Calculated properties

At the r²SCAN level, V6C2N (P-31m) shows a states at the Fermi level of 0.46 per eV per atom.
According to r2SCAN+rVV10 shifted to the HSE06 gap, Ba6As3Br2Cl (P-3m1) has a refractive index at long wavelengths of 2.37, an electronic permittivity of 5.63, a refractive index at 589 nm of 2.73, a birefringence at long wavelengths of 0.019, a birefringence at 589 nm of 0.001 and an onset of direct absorption at 1 per μm of 1.78 eV.